DFT results

As$_2$CaOs$_2$ in I4/mmm by PET-OMat-S (machine-learned potential) → average volume per atom 18.8 Å3/atom
As$_2$CaCd$_2$ in I4/mmm by r2SCAN → heat of formation -0.53 eV/atom
AlNb$_2$W$_3$ in R$\bar{3}$m, fixed Nb$_2$V$_3$Al cell by PBEsol (remark: doubtful) → unscreened plasma energy averaged over polarisation directions 4.947 eV, Drude plasma frequency for light polarized along c 4.577 eV
Hg$_4$SSe$_3$ in Cm by PBEsol → G$_{Hill}$ 14.19 GPa, VRH Young's modulus 39.06 GPa, Voigt-Reuss-Hill Poisson ratio ν$_{VRH}$ 0.377, isotropic aggregate V$_P$ 3.002 km/s, speed of sound (shear waves, polycrystal) 1.335 km/s, Debye temperature from elastic constants 147.8 K
InSc$_2$Zn in P4/mmm by r2SCAN → average volume per atom 20.3 Å3/atom
Al$_3$Cu$_2$ in P$\bar{3}$m1, +2% strain along [11$\bar{2}$0], no Poisson relaxation by r2SCAN → lowest q = 0 optical phonon frequency ν$_{opt}$ (minus sign if imaginary) 115.5 cm-1
Ba2Fe2OS2F2 in I4/mmm by r2SCAN+SOC → density of states N(E) averaged over approximately E$_F$ ± 0.2 eV 0.259 states/eV per atom, maximum local spin moment 3.557 μ_B, largest single-atom μ$_{orb}$ (magnitude) 0.044 μ_B
AlIn2As3 in P6322 by PBEsol → incompressibility 75 GPa
AlGa$_2$NP$_2$ in I$\bar{4}$m2, +3% uniaxial strain parallel to [001] by PBEsol (remark: without LO-TO splitting) → maximum zone-center phonon frequency (no LO-TO splitting) 515 cm-1
InBiS2 in R3m by PET-OMAD-S (machine-learned potential) → incompressibility 37 GPa
BiBrZn in Cmcm, fixed ZnBiI cell by HSE06+D3(BJ) → lowest q = 0 optical phonon frequency ν$_{opt}$ (minus sign if imaginary) 18.55 cm-1
Mg$_3$Pt$_4$Zr in Im$\bar{3}$m by PBEsol → lowest q = 0 optical phonon frequency ν$_{opt}$ (minus sign if imaginary) 35.85 cm-1
Cu$_2$GaO$_4$Sc in P$\bar{3}$m1, under an applied pressure of 12 GPa by r2SCAN → theoretical band gap E$_g$ 1.69 eV
BrCaNSr in P6$_3$mc by LDA → mean high-frequency relative permittivity 5.136, n$_{avg}$ (long-wavelength limit, mean over directions) 2.266, n$_e$ − n$_o$ -0.049
AsMg$_2$PSr in P3m1, fixed CaMg$_2$PAs cell by LDA → theoretical band gap E$_g$ 1.03 eV
SrLaAg2Si2 in P-3m1 by SevenNet-0 (machine-learned potential) → elastic stiffness coefficient c$_{44}$ 21.25 GPa, Voigt-Reuss-Hill Poisson ratio ν$_{VRH}$ 0.334, isotropic aggregate V$_P$ 3.710 km/s, speed of sound (shear waves, polycrystal) 1.854 km/s, Debye temperature from elastic constants 212.7 K
Ir$_3$RhSn$_2$Ti$_2$ in C222 by PBEsol → incompressibility 231 GPa
AgAuBeS$_4$Si in I$\bar{4}$ by PBEsol (remark: doubtful: the cell and its end members may not have kept one structure) → enthalpy of mixing ΔH$_{mix}$ from the I$\bar{4}$ end members BeAg$_2$SiS$_4$ and BeAu$_2$SiS$_4$ -1.858 meV/atom
Ca$_2$F$_6$Mg in P$\bar{3}$1m, +3% strain along [0001], no Poisson relaxation by PBEsol (remark: without LO-TO splitting) → maximum zone-center phonon frequency (no LO-TO splitting) 409 cm-1
CaHfGeO5 in C2/c, +2% biaxial strain in the (001) plane by r2SCAN → average volume per atom 13.6 Å3/atom
Al$_2$Mg$_2$Se$_5$ in P$\bar{3}$m1 by PBEsol+D3(BJ) (remark: doubtful: it includes the strain energy of another functional's geometry) → heat of formation -0.98 eV/atom
ClHTeZr in R3m by DD-RSH-CAM → theoretical band gap E$_g$ 2.35 eV
elpasolite Cs$_2$F$_6$LuNa by DD-RSH-CAM → theoretical minimum direct band gap 13.06 eV
Ba$_2$O$_6$PbSn in R3 by PBEsol → static ε$_r$ 14.5